[DFT-r2SCAN] amorphous InGaZnO4 (a-InGaZnO4), O atom (bonded to 1 In and 3 Zn; 3.01 Å from the defect) at an O vacancy holding two H (charge +2; as one H on metal and a hydroxyl; the missing O was bonded to 3 In and 1 Ga; nearest metals In at 2.1 Å, In at 2.2 Å, Ga at 2.3 Å, In at 2.4 Å and Ga at 3.4 Å) (remark: such values missed their lab check; a learned potential made the glass): ¹⁷O NMR quadrupolar coupling parameter C_Q = 1.05 MHz, ηQ = 0.20
[DFT (LDA)] wurtzite GaN doped with 33.3% Sb on the cation sites, zero external stress, random alloy modelled by one Ga32Sb16N48 SQS (remark: not checked against measurements): unit-cell dimension a = 3.269 Å, lattice constant c = 5.524 Å